## lone titanium atom on a free-standing one-layer 1H-MoTe2 membrane with one missing Te atom in the top face
HSE06+rVV10 on r2SCAN+rVV10 geometries results
remark: not checked against measurements; from below, a trap on the path costs more to leave; leaving the opening costs more; this method shows no barrier at that structure
crossing barrier from the lower face to the upper face, with the landed adatom as initial state: -0.02 eV

## amorphous Ga-Zn-O with Ga:Zn = 5:1, H atom (of a hydroxyl; nearest O at 0.974 and 2.01 Å; its O has Ga at 1.92 Å (which has 4 O), Ga at 2.17 Å (5 O)) at interstitial H (charge -1; as a hydroxyl; nearest metals Ga at 2.5 Å, Ga at 2.8 Å, Ga at 2.8 Å, Ga at 2.8 Å and Zn at 3.2 Å)
r²SCAN results
remark: such values missed their lab check, which had only other elements; a learned potential made the glass; metals trap two of the electrons
²H quadrupole coupling constant C_Q: 0.267 MHz
η (EFG): 0.09

## isolated slab with 6 metal-atom layers built from bulk P21/c Hf0.5Zr0.5O2 in the (-111) orientation, Hf and Zr in alternate planes, with 2 H2O taken up on each face, doped with 2 La for Hf and 1 O vacancy per 44 Å² cell, dopants in the second cation layer at the face with the higher vacuum level before doping
r2SCAN on r2SCAN+rVV10 geometries results
remark: not checked against measurements; sensitive to the arrangement of H
Δ(ΔE_vac) on doping (higher minus lower vacuum-level face of the undoped film): -0.08 eV

## an SnS-type monolayer of Sn2STe (Sn and S above, Sn and Te below), uniform polarization reversal at fixed lattice
GGA-PBEsol results
remark: not checked against measurements
energy barrier for polarization reversal: 59.74 meV per 4-atom cell

## diffusion of Si along the (11-22)[1-100] symmetric tilt GB in hcp Ru
r²SCAN results
remark: this method missed its lab check
excess energy of Si on a substitutional site over the most favorable Si configuration there: 0.00 eV
energy difference between the substitutional Si–vacancy pair on Ru sites and the most stable state of Si there: 1.98 eV
ΔE of the Si interstitial or interstitialcy vs. the most stable Si configuration there: 1.69 eV

## wurtzite GaN in P63mc, Al on Ga's site next to interstitial N, in its lowest form at each charge
HSE results
remark: not checked against measurements
ΔV_rel (q = -1, E_F = E_V): 9.2 Å^3
relaxation volume for q = -1, E_F at the CBM: 3.1 Å^3
strain derivative of the defect formation energy, dE_f/dε, for biaxial tension in the (001) plane, q = -1, E_F at the VBM: -239 meV/%
strain sensitivity of the defect formation energy under [100] uniaxial tensile stress, signed minimum over orientations (q = -1, Fermi level at VBM): -119 meV/%
maximum strain derivative of the defect formation energy over orientations, uniaxial tension along [100], charge state -1, Fermi level at the VBM: -27 meV/%

## bare (111)-oriented copper surface, B atom (in BI; bonded to I, and to 3 Cu of the surface) of reacted BI3 (split into BI (on Cu) and 2 × I (on Cu)), coverage = 1.14/nm2
r2SCAN+rVV10 results
remark: other products may be lower
d_B-I: 2.10 Å
distance from B to the nearest surface Cu atom: 1.99 Å
maximum B–Cu bond distance to the substrate: 2.01 Å
height z (z = 0 at the top heavy atom of the adsorbate-free surface): 1.4 Å

## vapor-phase conversion of RuF5 to Ru((CH3)3CNH)F4 by protonolysis with (CH3)3CNH2 (byproduct HF)
ωB97X-D3(BJ) results
length of the reacting Ru–F bond in the first reactant: 1.83 Å
BO_Mayer(Ru–F) of the reacting bond in reactant 1: 0.89
first reactant's Hirshfeld charge on ruthenium: 1.02 e
r(H-N) for the reacting bond of reactant 2: 1.02 Å
H–N Mayer bond order in the second reactant (reacting bond): 0.99

## cubic ordered Mg0.125Zn0.875Se in F-43m, Co substitutional on Zn, alloy with ordered site occupancy, 4b crystallographic site with 4 adjacent selenium atoms, 2.47 Å away on average
r²SCAN results
Q_Bader(Co), q = 0: 0.84 e
Q_Bader(Co), q = -1: 0.55 e

## *CH3O → *CH3 + *O on Ni2Al3(10-11) (Al-terminated)
rev-vdW-DF2 results
d(C–O) at the transition state for the bond being cleaved: 1.95 Å
abs(ν_imag) at the TS, rigid slab: 626 cm^-1
net adsorbate charge at the transition state from Bader analysis: -1.42 e
zero-point energy contribution to the forward activation barrier: -0.13 eV

## amorphous In-Ga-Zn-O (In:Ga:Zn = 2:1:2), O atom (bonded to 1 In, 1 Ga and 1 Zn; 3.97 Å from the defect) at an O vacancy holding one H (charge +1; as H on metal; the missing O was bonded to 1 In, 1 Ga and 1 Zn; nearest metals Ga at 1.9 Å, Zn at 2.2 Å, Zn at 2.7 Å, In at 3.0 Å and Ga at 3.7 Å)
HSE06 on r2SCAN geometries results
remark: such values missed their lab check; a learned potential made the glass; the sign means little, as η is near 1
¹⁷O quadrupolar coupling constant C_Q: -3.85 MHz

## V_O near the orthorhombic HfO2(100)/amorphous Al2O3 interface, d = 5.1 Å from interface 2 into a-Al2O3, local coordination 3 × Al
HSE results
remark: one site in one model; shallow levels aren't counted; a lower structure may be missing
lowest-energy charge state with the Fermi level at the valence-band maximum of orthorhombic HfO2: 2 e
most stable charge state for E_F at the conduction band minimum of orthorhombic HfO2: 0.00 e